According to r2SCAN+rVV10, Co2NiPt3Cu6 (space group C2/m) (remark: doubtful: it includes the strain energy of another functional's geometry) has a ΔH_mix relative to CoPtCu2 (R-3m) and NiPtCu2 (R-3m) of 8.599 meV atom⁻¹. According to PET-MAD-S 1.6 (machine-learned potential), MgCd2S2Se (space group I-4m2) (+1.6% biaxial strain in the (001) plane) has an atomic volume of 25.7 Å^3/atom. At the B1WC level, half-Heusler BiRhZr shows a theoretical VBM–CBM gap of 1.71 eV. According to PBEsol, trigonal intermetallic InGa5Bi6 (space group P3m1) has a K0 of 40 GPa. At the PBEsol level, MgLa2HfO6 (space group C2/m) shows a lowest Γ-point phonon frequency excluding acoustic modes (imaginary reported as negative) of 70.57 1/cm, an orientationally averaged electronic relative permittivity εr,∞ of 4.775 and an orientationally averaged refractive index in the long-wavelength limit of 2.185. According to r2SCANh+SOC, orthorhombic CuP3Si2 (space group Imm2) has a theoretical minimum vertical band gap of 0.334 eV. At the r2SCAN level, monoclinic copper cobalt chromium oxide Cu2CoCrO4 (space group C2/m) (ε_biax = +2.4% in the (001) plane) (remark: doubtful: the run may have ended in a false, metastable or unconverged electronic or spin state) shows a maximum phonon frequency at Γ (simulation cell) of 723.6 1/cm, a largest atomic spin magnetic moment of 2.555 μ_B, an E_strained − E_unstrained of 86.10 meV atom⁻¹ and a mean in-plane stress σ∥ (positive = tensile) of -0.352 GPa. At the r2SCAN+D3(BJ)-ATM level, rhombohedral GeNTi2 (space group R-3m) shows an atomic volume of 12.8 Å^3/atom. According to PET-OMat-S (machine-learned potential), orthorhombic intermetallic TaNi2 (space group Cmmm) has a formation energy per atom of -0.17 eV atom⁻¹. At the r2SCAN level, monoclinic ordered HgPbAs0.5PSb0.5 (space group C2) (in the Cd2Pb2AsP2Sb lattice) (remark: without LO-TO splitting) shows a highest Γ-point phonon frequency of 275 1/cm. At the r2SCAN+rVV10 level, rhombohedral barium scandium oxide Ba3Sc4O9 (space group R-3) (+4.5% (11-20) biaxial strain, out-of-plane dimension fixed) shows an E_strained − E_unstrained of 53.38 meV atom⁻¹ and a mean in-plane stress σ∥ (positive = tensile) of 12.01 GPa. According to LDA, rhombohedral barium gold silicide Ba2AuSi (space group R3m) has an atomic volume of 35.0 Å^3/atom. At the PET-MAD-S 1.6 (machine-learned potential) level, monoclinic hafnium zirconium titanium nitride Hf2ZrTi3N6 (space group C2/m) (+1.6% uniaxial strain parallel to [100]) shows a lowest Γ-point phonon frequency excluding acoustic modes (imaginary reported as negative) of 105.3 1/cm. According to AM05, tetragonal intermetallic CaMg2Hg2 (space group I4/mmm) has an atomic volume of 24.5 Å^3/atom. At the r2SCAN+rVV10 level, monoclinic GeIn2PbTe2 (space group Cm) (ε_biax = +2% in the (001) plane) (remark: doubtful: differences from other cells or methods may come from unequal k-meshes, smearings or other settings) shows a lowest Γ-point phonon frequency excluding acoustic modes (imaginary reported as negative) of 28.39 1/cm. According to HSE06, monoclinic intermetallic Mg2ZrIn (space group C2/m) has an atomic volume of 21.4 Å^3/atom. According to MACE-MPA-0 (machine-learned potential), AgBO2 (space group Cc) (remark: doubtful: it relaxed to a cell whose proportions differ from the given one's by over 8%) has a K0 of 27 GPa. At the r2SCAN level, cubic strontium germanide Sr2Ge (space group Fm-3m) (uniaxially strained by -1.5% along [111], zero transverse strain) shows an E_strained − E_unstrained of 1.510 meV atom⁻¹ and a uniaxial stress σ (positive in tension) of -0.776 GPa. At the HSE06 level, L12 Pt3In (space group Pm-3m) (+2.4% uniaxial strain along [001]) shows a lowest Γ-point phonon frequency excluding acoustic modes (imaginary reported as negative) of 98.99 1/cm. According to TPSS, tetragonal intermetallic Pt2CuGa (space group P4/mmm) has a theoretical VBM–CBM gap of 0.00 eV. At the MACE-MPA-0 (machine-learned potential) level, hexagonal intermetallic Mg6RhIn2 (space group P-62m) (remark: without LO-TO splitting) shows a highest Γ-point phonon frequency of 228 1/cm. At the PBEsol level, LiTiPtGa (space group F-43m) (remark: without LO-TO splitting) shows a highest Γ-point phonon frequency of 421 1/cm. At the r2SCAN level, tetragonal intermetallic Mg3Y2Lu (space group P4/mmm) shows a lowest Γ-point phonon frequency excluding acoustic modes (imaginary reported as negative) of 77.14 1/cm. According to r2SCAN, orthorhombic ordered NaIn0.5Ga0.5H2 (space group Amm2) (+1.6% uniaxial strain parallel to [001]) has an E_strained − E_unstrained of 0.492 meV atom⁻¹ and a uniaxial stress σ (positive in tension) of 0.609 GPa. At the G0W0+BSE level, AlNbO4 (space group P2/c) (+2% biaxial strain in the (100) plane) shows a binding energy of the first direct exciton of 0.667 eV, a lowest dipole-allowed exciton energy of 4.346 eV and an index of refraction at 589 nm (excitons included) of 2.285. According to r2SCAN+rVV10, orthorhombic Se4TaTe4W3 (space group Pmm2) has an atomic volume of 23.7 Å^3/atom. According to HSE06, tetragonal intermetallic Lu2ZrRh (space group P4/mmm) has a formation energy per atom of -0.48 eV atom⁻¹. According to mBJ, rhombohedral cesium osmium fluoride CsOsF6 (space group R-3m) (in the FrOsF6 lattice) has a total magnetic moment per atom of 0.38 μB per atom. At the r2SCAN+SOC level, tetragonal Al4NP2Sb (space group P-4m2) shows an atomic volume of 19.1 Å^3/atom. At the rVV10 level, trigonal Nb4S9TeZr (space group P3m1) shows a K0 of 44 GPa. According to rev-vdW-DF2, BTeF (space group R3m) (remark: without LO-TO splitting) has a highest Γ-point phonon frequency of 1144 1/cm. According to r2SCAN, hexagonal ordered Sn0.5Ge0.5N (space group P63/mmc) has a ρ of 6.727 g/cm3, a mean distance to the closest neighbouring atom of 1.962 angstrom, a lattice parameter a of 3.228 angstrom, a c-axis lattice parameter of 12.00 angstrom and a ⟨d⟩ from the Sn site to its 6 NNs of 2.168 angstrom.